First-principles data

Task: estimate the DFT (PBEsol) result for In5Ga3 (Fmmm) (remark: doubtful: the cell and its end members may not have kept one structure).
Answer: enthalpy of mixing ΔH$_{mix}$ with respect to pure I4/mmm indium and I4/mmm gallium 38.78 meV/atom